Calculated properties

| compound | symmetry | system | theory | remark | isotropic ²⁵Mg hyperfine coupling a [MHz] | axial ²⁵Mg hyperfine coupling b (A∥ = a + 2b) [MHz] |
|---|---|---|---|---|---|---|
| rutile TiO2 | P42/mnm | F on O's site next to Mg on Ti's site, charge 0, spin 1/2, about C1 symmetry, nucleus: Mg with 1 F at 2.01 Å and 5 O at 2.02 to 2.06 Å, part of the defect, 2.06 Å from the atom with the most spin | PBEsol on HSE06 geometries | this charge is never the stable one; the isotropic part lacks core polarization | 2.02 | -0.19 |